With PET-MAD, by classical dynamics at 300 K, we obtain for Al8CoHf2 in P4/mmm (temperature: 1600) a coefficient of linear thermal expansion (CLTE) at 300 K from MD simulations using a universal machine-learning potential of 12.5 ×10⁻⁶ K⁻¹.